First-principles data

## monoclinic MnAu₃In (P2₁/m, No. 11)
DFT-r2SCAN results
sizes of spin moments (with spin-orbit coupling, Mn): 4.22 μB

## Pd12PtCu3 (P4/mmm)
DFT-r2SCAN results
sizes of spin moments (with spin-orbit coupling, Pt): 0.20 μB
net spin moment (with spin-orbit coupling): 1.27 μB per formula unit

## tetragonal Ni₂IrPt (P4/mmm, No. 123)
DFT-r2SCAN results
sizes of spin moments (with spin-orbit coupling, Ni): 0.75 μB

## HfTi2Zn (P4/mmm)
DFT-r2SCAN results
sizes of spin moments (with spin-orbit coupling, Ti): 0.78 μB

## tetragonal Mg₃TiPt₄ (P4/mmm, No. 123)
DFT-r2SCAN results
sizes of spin moments (with spin-orbit coupling, Ti): 0.53 μB
net spin moment (with spin-orbit coupling): 0.70 μB per formula unit

## Hf3CrB7 (Cmcm)
DFT-r2SCAN results
sizes of spin moments (with spin-orbit coupling, Cr): 1.01 μB

## PuPt4Ag (F-43m)
DFT-r2SCAN results
sizes of spin moments (with spin-orbit coupling, Pu): 4.39 μB

## Ni3Pt (Pmmm)
DFT-r2SCAN results
sizes of spin moments (with spin-orbit coupling, Ni): 0.88 μB
sizes of spin moments (with spin-orbit coupling, Pt): 0.36 μB
net spin moment (with spin-orbit coupling): 2.76 μB per formula unit

## tetragonal Rb₂BaOs₂O₇ (I4/mmm, No. 139)
DFT-r2SCAN results
sizes of spin moments (with spin-orbit coupling, Os): 0.95 μB

## monoclinic Tl₃Cu₂PdF₉ (C2, No. 5)
r²SCAN+U results
sizes of spin moments (with spin-orbit coupling, Cu): 0.75 μB
sizes of spin moments (with spin-orbit coupling, Pd): 1.33 μB

## tetragonal Ti₂Fe₂Pt₂GaAl (P-4m2, No. 115)
DFT-r2SCAN results
sizes of spin moments (with spin-orbit coupling, Fe): 2.12 μB

## monoclinic LiBaPu₂Br₈ (P2/m, No. 10)
r²SCAN+rVV10 results
sizes of spin moments (with spin-orbit coupling, Pu): 5.04 μB
net spin moment (with spin-orbit coupling): 10.73 μB per formula unit